Calculated properties

According to HSE06 on r2SCAN geometries, an O atom (bonded to 2 Ga and 1 Zn; 3.57 Å from the defect) at an O vacancy (charge 0; the missing O was bonded to 1 In, 1 Ga and 1 Zn; nearest metals Ga at 1.5 Å, Zn at 1.8 Å, In at 1.8 Å, In at 3.4 Å and Zn at 3.4 Å) in amorphous InGaZnO4 generated with a cooling rate of 3 K/ps (remark: such values missed their lab check; a learned potential made the glass) has a quadrupole coupling C_Q of ¹⁷O of 4.66 MHz.